Calculated properties

We ran DFT-LDA on NiCu₆Al (space group No. 166) and found that its calculated band gap is 0.00 eV.
When Ge (space group P43212) is calculated with HSE06 hybrid DFT (remark: doubtful: the step to a band edge, which was taken from another method's bands, may not hold here), the calculated band gap is 0.76 eV.
When GeSi₂O₆ (space group No. 21) (+3% (001) biaxial strain, out-of-plane dimension fixed) is calculated with GGA-PBE, the calculated band gap is 4.11 eV.
We ran rSCAN on Sn2AlBiO6 (space group Fm-3m) (remark: doubtful: the gap is so narrow that the bands may be crossed or inverted) and found that its calculated band gap is 0.07 eV.
When InAl₂P₃ (space group No. 156) (uniaxial [1-100] strain of -1%) is calculated with HSE06@PBE, the calculated band gap is 1.89 eV.
When CoAgSi₂ (space group No. 31) (under 3 GPa pressure) is calculated with GGA-PBEsol, the calculated band gap is 0.00 eV.
We ran HSE06 hybrid DFT on KAuRe₂O₈ (space group No. 82) and found that its calculated band gap is 2.81 eV.
When TiMoN2 (space group P-6m2) (+1.6% biaxial strain in the (0001) plane, other dimensions held) is calculated with LAK, the calculated band gap is 0.00 eV.
When RbSrLaTeO₆ (space group No. 216) ((111) in-plane biaxial strain of +1.6%) is calculated with HSE06@PBE (remark: doubtful: the cells may differ in a second way, such as a distortion that only some of them made, so their differences needn't come from the stated change), the calculated band gap is 4.75 eV.
We ran HSE06 hybrid DFT on Ga₃AlAs₄ (space group No. 160) and found that its calculated band gap is 1.60 eV. Measurements on Ga0.75Al0.25As (alloy, F-43m) find a band gap of 1.81 eV (film, 300 K, direct, reflectivity).
When FeNi₇ (space group No. 65) (uniaxial [001] strain of -2.4%) is calculated with GGA-PBEsol, the calculated band gap is 0.00 eV.
When a two-dimensional crystal of BiSbSe₃ (isotropic in-plane strain of +2.4%) is calculated with GGA-PBEsol, the calculated band gap is 0.39 eV.
When Cu₇Zn (space group No. 10) (uniaxial [100] strain of -1%) is calculated with r2SCAN meta-GGA, the calculated band gap is 0.00 eV.
When Ba3AsPO8 (space group R3m) (+4.5% uniaxial strain along [0001], other dimensions held) is calculated with HSE06@PBE, the calculated band gap is 6.14 eV.
When BaPbHf2O6 (space group P4/mmm) (-2.4% biaxial strain in the (001) plane) is calculated with vdW-DF, the calculated band gap is 3.62 eV.
When Ruddlesden–Popper Ba₃Zr₂O₇ is calculated with HSE03, the calculated band gap is 4.43 eV.